Within r²SCANh, barium iron niobate (Ba2FeNbO6) (P4/mmm) is found to have a r2SCANh band gap of 1.28 eV and a difference between the direct and fundamental band gaps (r2SCANh) of 0.63 eV.